Simulation summary

HSE06 run on an N dangling bond (backed by two Si) with added H near the interface of SiO2 on Si3N4 (model 2), 1.2 Å into the amorphous Si3N4 from interface 2 (remark: one site in one model; this method missed its lab check) finished: a_iso (29Si, atom with the most spin, q = +1) = -1154.1 MHz
HSE06 run on missing O atom near the interface of amorphous SiO2 with amorphous InGaZnO4, atomistic model 2, z = 1.7 Å into a-SiO2 (z = 0 at interface 1), bonding neighbors: 2 Si (remark: one site in one model; this method missed its lab check) finished: a_iso (29Si, atom with the most spin, q = +1) = -1186.3 MHz
HSE06 run on HfSiO4/Si(001) interface with a nearby oxygen vacancy, depth 0.4 Å in a-HfSiO4 from interface 1, top Si(001) face/HfSiO4, site bound to 1 Si and 1 Hf (remark: one site in one model; this method missed its lab check) finished: a_iso (29Si, atom with the most spin, q = +1) = -42.8 MHz
HSE06 run on a Si vacancy near the interface of pseudomorphic Si0.75Ge0.25 on Si(001), 2.0 Å into the Si from interface 1, at a site bonded to 4 Si (remark: one site in one model; this method missed its lab check) finished: a_iso (29Si, atom with the most spin, q = +1) = -255.1 MHz
HSE06 run on O vacancy near the SiO2/Si0.75Ge0.25(001) interface, with Si0.75Ge0.25 strained to Si, z = 2.7 Å into a-SiO2 (z = 0 at interface 1), bonding neighbors: 2 Si (remark: one site in one model; this method missed its lab check) finished: a_iso (29Si, atom with the most spin, q = +1) = -1094.2 MHz
HSE06 run on Si on C's site near the interface of SiO2 on the polar faces of 4H-SiC, 3.8 Å into the 4H-SiC from interface 1, the Si face, (0001), of 4H-SiC against SiO2, at a site bonded to 4 Si (remark: one site in one model; this method missed its lab check) finished: a_iso (29Si, atom with the most spin, q = +2) = -1.5 MHz
HSE06 run on SiO2 on Si(001) under 1.5% biaxial tension, Si dangling bond (backed by three Si, a centre of the Pb family) near the interface, distance from interface 1 into the Si: 0.9 Å (remark: one site in one model; this method missed its lab check) finished: a_iso (29Si, atom with the most spin, q = 0) = -274.7 MHz
HSE06 run on regular Si-Si bond with added F near the interface of Si4O5N2 on Si(001), distance from interface 1 into the Si: 1.0 Å (remark: one site in one model; the defect moves or rebonds away from this site; this method missed its lab check) finished: a_iso (29Si, atom with the most spin, q = 0) = -109.8 MHz
HSE06 run on V_O near the orthorhombic Hf0.5Zr0.5O2(100)/amorphous SiO2 interface, z = 3.0 Å into a-SiO2 (z = 0 at interface 1), bonding neighbors: 2 Si (remark: one site in one model; this method missed its lab check) finished: a_iso (29Si, atom with the most spin, q = +1) = -1164.7 MHz
HSE06 run on V_O near the SiO2/GaN(1-100) interface, z = 5.4 Å into a-SiO2 (z = 0 at interface 2), bonding neighbors: 2 Si (remark: one site in one model; this method missed its lab check) finished: a_iso (29Si, atom with the most spin, q = +1) = -327.1 MHz
HSE06 run on interstitial H defect in the near-interface region of a HfO2/SiO2/Si0.75Ge0.25(001) stack with the Si0.75Ge0.25 strained to match Si, interface 4: Si0.75Ge0.25(001)/SiO2, lower Si0.75Ge0.25 face, 0.5 Å into Si0.75Ge0.25, coordination: 1 Si (q = +1), 1 Si (q = -1) (remark: one site in one model; this method missed its lab check) finished: a_iso (29Si, atom with the most spin, q = 0) = -149.3 MHz
HSE06 run on silicon monovacancy near the interface of HfO2 with the (001) face of silicon, site coordinated to 4 Si in the Si layer, 3.1 Å below its upper (001) interface with HfO2 (interface 1) (remark: one site in one model; the carrier is trapped on other atoms nearby; this method missed its lab check) finished: a_iso (29Si, atom with the most spin, q = +1) = -654.1 MHz
HSE06 run on Si0.5Ge0.5(001)/SiO2 interface with Si0.5Ge0.5 pseudomorphically strained to Si, Si dangling bond (backed by two Si and one Ge, a centre of the Pb family) near the interface, d_int = 0.9 Å (in Si0.5Ge0.5, from interface #1) (remark: one site in one model; this method missed its lab check) finished: a_iso (29Si, atom with the most spin, q = 0) = -287.2 MHz
HSE06 run on interstitial H near the interface of Si3N4 on the polar faces of GaN, 2.5 Å into the amorphous Si3N4 from interface 2, the N face, (000-1), of GaN against Si3N4, bonded to 1 N at charge +1, bonded to 1 Si at charge -1 (remark: one site in one model; the H stays a proton, with its electrons on the stack's own atoms; this method missed its lab check) finished: a_iso (29Si, atom with the most spin, q = 0) = -1005.5 MHz
HSE06 run on O vacancy complexed with added fluorine near the interface of an Al2O3 film with its Si(001) substrate, 0.2 Å into the amorphous Al2O3 from interface 1, the upper (001) face of Si against Al2O3 (remark: one site in one model; this method missed its lab check) finished: a_iso (29Si, atom with the most spin, q = 0) = -570.5 MHz
HSE06 run on near-interfacial H_i defect in an a-HfO2/a-SiO2 stack, 2.5 Å inside a-SiO2 from interface 2, coordinated by 1 O (q = +1) or 1 Si (q = -1) (remark: one site in one model; the H stays a proton, with its electrons on the stack's own atoms; this method missed its lab check) finished: a_iso (29Si, atom with the most spin, q = 0) = -1190.2 MHz
HSE06 run on three-coordinated Si bonded to one Ge, one O and one Si near the interface of HfO2/SiO2 on Si0.5Ge0.5(001) biaxially strained to Si, lower Si0.5Ge0.5 (001) face against SiO2, interface 4, 0.4 Å into Si0.5Ge0.5 (remark: one site in one model; this method missed its lab check) finished: a_iso (29Si, atom with the most spin, q = 0) = -466.3 MHz
HSE06 run on undercoordinated Si atom with three Si neighbours near the interface of an Al2O3/SiO2 stack on Si(001), interface 1 (SiO2 on the upper Si(001) face), 0.5 Å into the Si (remark: one site in one model; this method missed its lab check) finished: a_iso (29Si, atom with the most spin, q = 0) = -279.8 MHz
HSE06 run on V_Ge near the interface of a pseudomorphic Si0.5Ge0.5 epilayer on Si(001), at a depth of 0.7 Å in the Si0.5Ge0.5 from interface 1, with 1 Ge + 3 Si as nearest neighbors (remark: one site in one model; this method missed its lab check) finished: a_iso (29Si, atom with the most spin, q = -1) = -406.6 MHz
HSE06 run on silicon monovacancy near the interface of Si3N4 with the (001) face of silicon, 9.3 Å from interface 2 into the Si, bonded to 4 Si atoms (remark: one site in one model; this method missed its lab check) finished: a_iso (29Si, atom with the most spin, q = +1) = -239.9 MHz